First-principles data

Compound & Space group & System & Functional & Remark & γ_surf [J/m^2] \\
\hline
Al2HgTe4 & I-4 & (100) slab & r2SCAN+rVV10 & - & 0.50 \\
In2AsP & P-4m2 & (112) slab & r2SCAN+rVV10 & - & 0.76 \\
TiV2Mo3B4 & Amm2 & (113) surface & r2SCAN & - & 3.42 \\
SnPb3O8 & Immm & (010) slab & r2SCAN & - & 1.00 \\
KNbO2(SeO4)·H2O & P2_1/c & (12-2) slab & r2SCAN & perhaps lowered by a distortion & 0.37 \\
Pd6FeTi & P4/mmm & (112) slab & r2SCAN+rVV10 & - & 2.07 \\
spinel Cr2CuTe4 & - & (111) slab & r2SCAN & - & 0.63 \\
Mg5Te4S & I-4 & (110) slab & r2SCAN+rVV10 & - & 0.64 \\
CoPdSn4 & P4/mmm & (201) surface & r2SCAN & - & 0.75 \\
Zn4NaSb3 & P6_3/mmc & (21-30) slab & r2SCAN+rVV10 & - & 0.51 \\
HfZr3N2 & Amm2 & (031) surface & r2SCAN & - & 2.07 \\
Ga4SrO7 & C2/c & (001) slab & r2SCAN & - & 1.16 \\
MgLaSrSbO6 & Pc & (001) slab & r2SCAN & - & 1.46 \\
VAgS2 & P6_3/mmc & (10-12) slab & r2SCAN & - & 0.94 \\
OsTaZr & Imma & (211) slab & r2SCAN & - & 2.62 \\
Zr3Hf6N & Cmc2_1 & (010) slab & r2SCAN & - & 1.99 \\
Nb8La3O24 & C2/m & (100) slab & r2SCAN & - & 1.04 \\
PrNiZn & P-62m & (10-10) surface, no spin & r2SCAN & - & 1.19 \\
Al4PdTi3 & P4/mmm & (110) slab & r2SCAN & - & 1.76 \\
Nb2ScO6 & P2_1/c & (10-1) slab & r2SCAN & - & 0.97 \\
Co4MnTh & P-6m2 & (21-32) slab & r2SCAN & - & 1.97 \\
bismuth ruthenate pyrochlore & - & (331) slab & PBEsol & - & 1.10 \\
PrMn2Si2 & I4/mmm & (001) surface & r2SCAN & - & 1.56 \\
Bi2Ga4O9 & P21212 & (010) surface & r2SCAN & - & 0.71 \\